Simulation summary

Ti4MoTe4 [I4/m], (110) surface by DFT-PBEsol -> γ_surf 0.45 J m⁻²
Heusler AlCo2Hf by DFT-r2SCAN -> largest local moment 1.17 Bohr magnetons, saturation magnetization 0.00 T, absolute spin polarisation at the Fermi level 0.00 %, FM stabilisation energy against the most favourable competing order -37 meV per magnetic atom; vs observed: saturation moment per atom = 0.203 μB (at 4.2 or 5 K)
spiroffite (Mn2O8Te3), (110) slab by r²SCAN+U -> γ_surf 0.39 J m⁻²
As2Se2Te [No. 14] by DFT-r2SCAN -> average volume per atom 29.6 Å³/atom
Gd2Ni2O5 [Ima2] by r²SCAN+U -> magnetic moment per atom 0.00 μ_B/atom
O4SnTi [No. 65], (100) slab by DFT-r2SCAN (remark: on (100), nearest to O and Ti) -> activation barrier E_a for H2(ads) dissociation calculated with the r2SCAN functional 0.22 eV, transition-state energy E_TS for dissociative adsorption of H2 (r²SCAN) -0.04 eV
Ba8N8O16ReTa7 [No. 99] by DFT-r2SCAN -> compression modulus 137 GPa
BSi3Ti5 [No. 193], (11-22) slab by DFT-r2SCAN -> work function 3.88 eV
Zn8Ga15SbO32 [R-3m] by r²SCANh -> average volume per atom 10.5 Å³/atom
Si3As4 [I-42m], (001) surface by r²SCAN+rVV10 -> ionization potential (semilocal DFT) 4.93 eV, EA (semi-local DFT) 4.57 eV
NiZnSb [F-43m], interstitial H by DFT-r2SCAN -> H binding energy (one added atom) -0.78 eV, lattice volume expansion due to a single hydrogen interstitial 5.7 Å³, change in total cell magnetisation on addition of one hydrogen atom 0.00 Bohr magnetons
BaCuS3Y [No. 63], gap: HSE06, wavelength: 589, thickness: 500 by DFT-r2SCAN -> theoretical Kane parameter E_p for the transition across the lowest direct bandgap 0.01 eV
Nb4O13Ra3 [No. 15] by G₀W₀@r²SCAN -> theoretical electronic energy gap E_g in the G0W0 approximation 6.30 eV
double perovskite La2MgO6Sn, ion: O, by: vacancy, directions: 1 by r²SCAN (on a learned potential's structures, which DFT didn't relax again where its forces were small, with any size correction from that potential's own relaxations) -> O vacancy migration barrier along the lowest-energy path 0.94 eV
Ca3SeTe2 [No. 164] by r²SCAN+rVV10 -> compression modulus 45 GPa
HgS3Zn2 [No. 44] by NEVPT2 -> ligand-field excitation energy to the ⁴T_1(F) state of cobalt(II) 0.817 eV, Co²⁺ ⁴T_1(P) band position 2.34 eV